{"formula": "α-cristobalite SiO2(101) with 4.9 single silanols per nm²", "case": "band of the torsion of OH bonded to Si (one mode per cell) at the reacting site before the step O-HfCl3* + tBuOH → O-HfCl2(OtBu)* + HCl (earlier: HfCl4 binds at O-H and loses Cl as HCl), 1.6 nm² cell", "xc": "PBEsol", "remark": "not checked against measurements", "infrared intensity per cell for polarization perpendicular to the surface [km/mol]": 4.5}